Computed values

Task: estimate the HSE result for interstitial O near the interface of amorphous Al2O3 on amorphous InGa3Zn2O8 (2.4 Å into the amorphous Al2O3 from interface 1, bonded to 3 Al + 1 O at charge 0, bonded to 4 Al at charge -2) (remark: one site in one model; a metastable level; this method missed its lab check).
Answer: defect level (0/-1) above EV of a-InGa3Zn2O8 2.64 eV, depth of the (0/-1) defect level below the conduction band edge of amorphous InGa3Zn2O8 0.22 eV, defect level (0/-1) above EV of a-Al2O3 2.33 eV, depth of the (0/-1) defect level below the conduction band edge of amorphous Al2O3 3.10 eV, defect level (-1/-2) above EV of a-InGa3Zn2O8 2.07 eV and depth of the (-1/-2) defect level below the conduction band edge of amorphous InGa3Zn2O8 0.79 eV

Q: What does HSE06 on r²SCAN geometries give for a Ga atom (with a share of the trapped electrons; neighbours O at 1.87, 1.90 and 2.02 Å; nearest metal Zn at 2.52 Å; 3.63 Å from the defect) at interstitial H (charge -1; as a hydroxyl; nearest metals Ga at 2.4 Å, In at 2.8 Å, Zn at 2.9 Å, Zn at 3.0 Å and Ga at 3.6 Å) in a-InGaZnO (In:Ga:Zn = 3:2:1) (remark: such values missed their lab check; a learned potential made the glass; it may ionize in a larger cell; metals trap two of the electrons, and in HSE06 such forms are almost never as stable as charge +1; includes a lasting rearrangement of the glass)?
A: The ⁷¹Ga C_Q is 25.3 MHz and the electric-field-gradient (EFG) asymmetry η is 0.82.

Task: estimate the r²SCAN result for a Hf dopant on a Si site paired with a N vacancy in β-trisilicon tetranitride (minimum-energy configuration at every charge state) (remark: the supercell may bias an open shell's anisotropy; not checked against measurements).
Answer: minimum principal component of the elastic dipole tensor for q = 0 (positive = expansive) 9.2 eV, intermediate eigenvalue of the elastic dipole tensor in charge state 0 (positive for lattice expansion) 10.7 eV and largest principal value of the elastic dipole tensor in charge state 0 (positive for lattice expansion) 11.7 eV

Q: What does r²SCAN give for an In atom (bonded to 5 O; to 6 O without the defect; 2.51 Å from the defect) at an O vacancy (charge +2; the missing O was bonded to 4 In; nearest metals In at 2.2 Å, In at 2.5 Å, In at 2.5 Å, In at 2.6 Å and In at 3.1 Å) in a-InGaZnO (In:Ga:Zn = 4:1:1) (remark: not checked against measurements; a learned potential made the glass; without the cell's charged background, about 0.2 eV higher per unit of positive charge; with the core hole its sign may differ)?
A: The ΔEB(In 1s, initial state) with respect to the pristine-film In average is 0.42 eV and the initial-state In 1s core-level shift (CLS) from the same atom's binding energy in the pristine structure is 0.55 eV.